Within r²SCAN+rVV10, P-6m2 MoP(0001) on Pbcn MgNb2O6(100) is found to have a shortest distance across of 2.19 Å and an interface dipole of 2.09 eV.

Within HSE06+SOC, the junction between ZnSe and Ge, pseudomorphic on ZnS0.625Te0.375(110) is found to have a hole barrier from the first layer into the second of -1.561 eV, a calculated first layer's gap of 2.329 eV and a calculated second layer's gap of 0.698 eV. As measured, the interface of Ge with ZnSe has a valence band offset of 1.52 eV (Ge's edge is the higher, (110) face, crystalline Ge on ZnSe(110), photoemission).

Within r²SCAN+rVV10, YF3 (001) with a CuPd (110) overlayer (remark: this method failed a lab check: a work of adhesion's change between two substrates) is found to have a work of separation of 0.73 J/m², a work of adhesion (at most twice the metal's surface energy) of 0.73 J/m² and a contact angle of 129 degrees.

Within r²SCAN+rVV10 with HSE06 band edges, R-3m KLaTe2(10-14) on Fm-3m LaP(100) is found to have a valence offset (film less substrate) of -0.59 eV and a conduction offset (film less substrate) of 1.30 eV.